compound, symmetry, theory, remark, magnetic moment per atom [μ_B/atom]
TiTaS6, P-1, r²SCAN, -, 0.00
Fe8NH, P4/mmm, r²SCAN, -, 2.11
IrV2O7, Pnna, r2SCAN+rVV10, -, 0.00
TiMnH (titanium manganese hydride), Pmma, r²SCAN, -, 0.00
intermetallic Sr3Mo2Al3, Pm, r²SCAN, the magnetic order is undecided, 0.01
ordered Fe3Sn0.5Ge0.5, P4/mmm, r²SCAN, -, 1.95
ordered MnSn0.5Ge0.5, P2_1, r²SCAN, -, 0.00
Mn2VS3, Pbcm, r2SCAN+rVV10, -, 0.00
In6IrO12 (indium iridium oxide), R-3, r²SCAN, -, 0.00
Ba2HF3, Pn-3m, r²SCAN, -, 0.00
Cu2MoO6, C2/m, r2SCAN+rVV10, the magnetic order is undecided, 0.00
ZnSnSe2 (zinc tin selenide), Pmn2_1, r2SCAN+rVV10, -, 0.00
BiTaO4 (bismuth tantalum oxide), Pnna, HSE06, -, 0.00
ScMo2N3 (scandium molybdenum nitride), Fdd2, r²SCAN, -, 0.00
BeAl2VO6 (beryllium aluminum vanadium oxide), Pnma, r2SCAN+U, the magnetic order is undecided, 0.10
MoB2O6, C2, r²SCAN, -, 0.00
Y9C (yttrium carbide), P6_3/mcm, r²SCAN, -, 0.00
Ba2SnO3 (barium tin oxide), P6_3/mcm, r²SCAN, -, 0.00
CaBe2N2, I4/mcm, r²SCAN, -, 0.00
MnCH3PO3·H2O, Pnma, r2SCAN+rVV10, -, 0.00
Nb7Ge (niobium germanide), P4/mmm, r²SCAN, -, 0.00
Hf25Zr6FeC32 (hafnium zirconium iron carbide), Pm-3m, r²SCAN, -, 0.05
Ti5O8 (titanium oxide), P1, r2SCAN+U, -, 0.00
Ca2CuTaO6 (calcium copper tantalum oxide), P2_1/c, r²SCAN, -, 0.00